NbW2MoS8 [Pmm2], +2% biaxial strain in the (010) plane by r2SCAN+D3(BJ) → d_max from S to its first coordination shell 2.465 angstrom, strain perpendicular to the (010) plane -0.602 %
SnSSe [P2/m], +2% uniaxial strain along [001] by PBE+D3(BJ) → d_max from S to its first coordination shell 2.631 angstrom, mean ε_trans -0.665 %
monoclinic Ge8SSe7 [Pm, #6], biaxial ε∥ = -2.4%, (001) plane by rev-vdW-DF2 → d_max from S to its first coordination shell 2.466 angstrom, strain perpendicular to the (001) plane 0.731 %
orthorhombic GeBi2S2Te2 [Imm2, #44], under an applied pressure of 1.5 GPa by GGA-PBE → d_max from S to its first coordination shell 3.101 angstrom, ΔV/V0 -4.664 %
ZrWMo2S8 [Pmm2], +1% uniaxial strain along [100] by PBE+D3(BJ) → d_max from S to its first coordination shell 2.557 angstrom, mean ε_trans -0.192 %
monoclinic Sn2Hf2S7Se [Cm, #8], +3% strain applied along the [001] axis by r2SCAN meta-GGA → d_max from S to its first coordination shell 2.652 angstrom, mean ε_trans -0.710 %
monoclinic Zn5S3Se2 [Cm, #8], +2% strain applied along the [001] axis by r2SCAN meta-GGA → d_max from S to its first coordination shell 2.369 angstrom, mean ε_trans -0.461 %
orthorhombic GeS, biaxial ε∥ = +3.6%, (100) plane by rev-vdW-DF2 → d_max from S to its first coordination shell 2.499 angstrom, strain perpendicular to the (100) plane -1.805 %